Simulation summary

Al<sub>2</sub>AsB<sub>2</sub>P<sub>3</sub>(11-20) surface in P3m1, film thickness 7.0 Å by PBEsol+D3 => electron affinity (EA) 4.02 eV
Ga<sub>2</sub>InN<sub>5</sub>Sc<sub>2</sub>(010) surface in C2/m, film thickness 9.0 Å by r2SCAN meta-GGA => electron affinity (EA) 2.44 eV
wurtsalt N<sub>2</sub>ZnZr(11-20) surface, film thickness 4.9 Å by HISS => electron affinity (EA) 1.74 eV
H<sub>4</sub>N<sub>2</sub>Sr(110) surface in I4<sub>1</sub>/amd, film thickness 9.6 Å by HSE06 hybrid DFT => electron affinity (EA) 1.43 eV
Ge2STe in P21/m, (010) surface, 10.0 Å film by MVS => electron affinity (EA) 4.05 eV
In2GeS in I-42d, (110) surface, 6.3 Å film by r2SCAN meta-GGA => electron affinity (EA) 4.17 eV
CaRu2O6 in P-31m, (11-20) surface, 5.2 Å film by HSE06 hybrid DFT => electron affinity (EA) 4.60 eV
AlAs<sub>2</sub>Ga<sub>2</sub>N(010) surface in Cm, film thickness 5.6 Å by HSE06 hybrid DFT => electron affinity (EA) 4.28 eV
LuH2O2Cl in P21/m, (010) surface, 5.2 Å film by HSE06 hybrid DFT => electron affinity (EA) 2.52 eV
MoSTe<sub>3</sub>W in P2<sub>1</sub>/m, freestanding sheet, 2L by r2SCAN+rVV10 => electron affinity (EA) 3.62 eV
Al<sub>2</sub>BaS<sub>4</sub>, slab cut parallel to the (100) plane, ~8 Å thick, indexed on the ordered crystal's axes by HSE06 hybrid DFT => electron affinity (EA) 2.43 eV
PH4I in P4/nmm, sheet, 1 layer by DFT-LDA => electron affinity (EA) 2.52 eV
Cs<sub>2</sub>I<sub>4</sub>Te(101) surface in I4/mmm, film thickness 19.3 Å by WC => electron affinity (EA) 3.33 eV
In3AlAs4 in P3m1, (11-20) surface, 10.5 Å film by HSE06 hybrid DFT => electron affinity (EA) 3.82 eV
Hg<sub>3</sub>MgSeTe<sub>3</sub>(11-20) surface in R3m, film thickness 9.1 Å by HISS => electron affinity (EA) 4.02 eV
Li<sub>3</sub>NbO<sub>4</sub>(100) surface in I4/mmm, film thickness 10.2 Å by GGA-PBEsol => electron affinity (EA) 4.75 eV